Simulation summary

crystal  case  functional  remark  result
a-GaZnO (Ga:Zn = 1:5)  Zn atom (bonded to 4 O; 3.13 Å from the defect) at an O vacancy (charge +2; the missing O was bonded to 1 Ga and 2 Zn; nearest metals Zn at 1.8 Å, Zn at 1.8 Å, Ga at 2.9 Å, Zn at 3.1 Å and Zn at 3.5 Å)  LAK on r2SCAN geometries  such values missed their lab check; a learned potential made the glass  quadrupole coupling C_Q of ⁶⁷Zn -19.1 MHz
amorphous In-Ga-Zn oxide (In:Ga:Zn = 1:3:6)  Zn atom (neighbours O at 1.89, 1.98, 2.01 and 2.48 Å; nearest metal Ga at 2.90 Å; 3.95 Å from the defect) at interstitial H (charge +1; as a hydroxyl; nearest metals Ga at 2.4 Å, Zn at 2.6 Å, Zn at 2.6 Å, Ga at 2.8 Å and Zn at 3.1 Å)  LAK on r2SCAN geometries  such values missed their lab check; a learned potential made the glass  quadrupole coupling C_Q of ⁶⁷Zn 40.5 MHz; field-gradient asymmetry η 0.60
a-GaZnO (Ga:Zn = 1:2)  Zn atom (bonded to 4 O; 2.42 Å from the defect) at interstitial H (charge -1; as a hydroxyl; nearest metals Zn at 2.4 Å, Zn at 2.4 Å, Zn at 2.7 Å, Zn at 2.9 Å and Ga at 3.3 Å)  LAK on r2SCAN geometries  such values missed their lab check; a learned potential made the glass; metals trap two of the electrons, and in HSE06 such forms are almost never as stable as charge +1; includes a lasting rearrangement of the glass  quadrupole coupling C_Q of ⁶⁷Zn 17.2 MHz
a-GaZnO (Ga:Zn = 1:1)  Zn atom (bonded to 4 O; 2.99 Å from the defect) at interstitial H (charge +1; as a hydroxyl; nearest metals Zn at 2.4 Å, Ga at 2.4 Å, Zn at 2.4 Å, Ga at 2.6 Å and Zn at 3.0 Å)  LAK on r2SCAN geometries  such values missed their lab check; a learned potential made the glass  quadrupole coupling C_Q of ⁶⁷Zn 5.6 MHz
a-InZnO (In:Zn = 1:5)  Zn atom (bonded to 3 O; to 4 O without the defect; 3.11 Å from the defect) at an O vacancy holding one H (charge +1; as H on metal; the missing O was bonded to 1 In and 3 Zn; nearest metals In at 2.0 Å, Zn at 2.1 Å, Zn at 2.3 Å, Zn at 3.1 Å and Zn at 3.2 Å)  LAK on r2SCAN geometries  such values missed their lab check; a learned potential made the glass  quadrupole coupling C_Q of ⁶⁷Zn 55.6 MHz
amorphous mixed oxide of indium, gallium and zinc in the atomic proportions 2:1:3  Zn atom (bonded to 4 O at 1.90 to 2.02 Å) (the higher in coupling of 2 such), melt-quench model no. 3, without defects  LAK on r2SCAN geometries  such values missed their lab check; a learned potential made the glass  quadrupole coupling C_Q of ⁶⁷Zn 14.7 MHz
a-InZnO (In:Zn = 1:1)  Zn atom (bonded to 4 O; 2.54 Å from the defect) at an O vacancy with one H 2.0 Å away (charge -1; as H on metal; the missing O was bonded to 1 In and 3 Zn; the metals nearest to the vacant site are In at 1.6 Å, Zn at 1.9 Å, Zn at 2.1 Å, Zn at 2.6 Å and Zn at 3.3 Å)  HSE06 on r2SCAN geometries  such values missed their lab check; a learned potential made the glass; it may ionize in a larger cell; metals trap two of the electrons, and in HSE06 such forms are almost never as stable as charge +1  quadrupole coupling C_Q of ⁶⁷Zn 22.5 MHz
a-InZnO (In:Zn = 1:3)  Zn atom (bonded to 4 O; 3.19 Å from the defect) (the lower in coupling of 2 such) at interstitial H (charge -1; as a hydroxyl; nearest metals Zn at 2.4 Å, Zn at 2.7 Å, Zn at 2.7 Å, In at 2.8 Å and In at 2.9 Å)  LAK on r2SCAN geometries  such values missed their lab check; a learned potential made the glass; it may ionize in a larger cell; metals trap two of the electrons, and in HSE06 such forms are almost never as stable as charge +1; includes a lasting rearrangement of the glass  quadrupole coupling C_Q of ⁶⁷Zn 12.3 MHz
a-InGaZnO4 (cooling rate 270 K/ps)  Zn atom (bonded to 4 O; 2.56 Å from the defect) at interstitial H (charge +1; as a hydroxyl; nearest metals Zn at 2.3 Å, Zn at 2.6 Å, In at 2.7 Å, Ga at 2.7 Å and Zn at 2.7 Å)  LAK on r2SCAN geometries  such values missed their lab check; a learned potential made the glass; the sign means little, as η is near 1  quadrupole coupling C_Q of ⁶⁷Zn 44.4 MHz
a-InZnO (In:Zn = 1:2)  Zn atom (bonded to 4 O; 3.16 Å from the defect) at an O vacancy (charge +2; the missing O was bonded to 2 In and 2 Zn; nearest metals Zn at 2.3 Å, Zn at 2.3 Å, In at 2.7 Å, In at 3.0 Å and Zn at 3.0 Å)  LAK on r2SCAN geometries  such values missed their lab check; a learned potential made the glass  quadrupole coupling C_Q of ⁶⁷Zn 21.2 MHz
amorphous mixed oxide of indium, gallium and zinc in the atomic proportions 1:1:4  Zn atom (bonded to 5 O at 1.90 to 2.43 Å), melt-quench model no. 5, without defects  r2SCAN with semicore states  such values missed their lab check; a learned potential made the glass  quadrupole coupling C_Q of ⁶⁷Zn 29.6 MHz
amorphous mixed oxide of indium, gallium and zinc in the atomic proportions 1:2:1  Zn atom (bonded to 5 O at 1.96 to 2.17 Å), melt-quench model no. 8, without defects  LAK on r2SCAN geometries  such values missed their lab check; a learned potential made the glass  quadrupole coupling C_Q of ⁶⁷Zn -17.8 MHz